Simulation summary

Crystal & Symmetry & Functional & r2SCAN k-linear spin-splitting coefficient at the CBM [eV Å] & Rashba contribution to the spin texture at the conduction band edge (r2SCAN) [%] & ΔE_valley (VBM, r2SCAN) [meV] \\
\hline
Cd4SeS3 & P-4m2, no. 115 & r2SCAN with spin-orbit coupling & 0.00 & 0.00 & 0.000 \\